Calculated properties

According to DFT-HSE06, a (100) slab of ThPt<sub>2</sub>B<sub>2</sub>C (space group I4/mmm) (5.7 Å thin film) (remark: doubtful: it includes the strain energy of another functional's geometry) has a surface energy of 2.2 J/m2.
At the DFT-HSE06 level, the (110) surface of V8Ru (space group I4/mmm) (12.6 Å film) (remark: doubtful: it includes the strain energy of another functional's geometry) shows a surface energy of 3.0 J/m2.
According to DFT-r2SCAN, the (101) surface of Ta5W4Mo (space group P4/mmm) (12.6 Å film) has a surface energy of 3.6 J/m2.
At the DFT-r2SCAN level, the (100) surface of Ca2Ni2Ga3 (space group C2/m) (13.4 Å film) shows a surface energy of 1.1 J/m2.
According to DFT-HSE06, a (010) slab of Sc<sub>5</sub>As<sub>4</sub>Se (space group Immm) (8.1 Å thin film) (remark: doubtful: it includes the strain energy of another functional's geometry) has a surface energy of 0.7 J/m2.
According to WC, a (110) slab of Ba<sub>2</sub>LaAu (space group P4mm) (11.1 Å thin film) (remark: doubtful: it includes the strain energy of another functional's geometry) has a surface energy of 0.7 J/m2.
At the MACE-MPA-0 (machine-learned potential) level, a (100) slab of V<sub>2</sub>Co<sub>2</sub>Au (space group P4/mbm) (13.6 Å thin film) shows a surface energy of 2.2 J/m2.
According to DFT-r2SCAN, a (100) slab of MgSnP (space group P4/nmm) (13.1 Å thin film) has a surface energy of 0.5 J/m2.
At the DFT-HSE06 level, a (010) slab of WAlO<sub>4</sub> (space group P2<sub>1</sub>/c) (9.0 Å thin film) (remark: doubtful: it includes the strain energy of another functional's geometry) shows a surface energy of 0.9 J/m2.
According to DFT (LDA), a (100) slab of BaIn<sub>3</sub>Bi (space group I4mm) (9.8 Å thin film) (remark: doubtful: it includes the strain energy of another functional's geometry) has a surface energy of 0.5 J/m2.
According to r²SCAN+rVV10, a (111) slab of vacancy-ordered double perovskite potassium hexachlorotitanate(IV) (16.9 Å thin film) has a surface energy of 0.2 J/m2.
According to r²SCAN+rVV10, the (10-10) surface of Y2Ni3Cu (space group P63/mmc) (13.2 Å film) has a surface energy of 1.6 J/m2.